DFT results

r2SCAN predicts that the (12-32) surface of Hf-Ni-Ga compound Hf2NiGa3 in R-3m has a surface energy of 1.81 J/m2.
r2SCAN gives the (11-20) surface of Ta-Cu-Ga compound Ta2CuGa3 in P63/mmc a surface energy of 1.72 J/m2.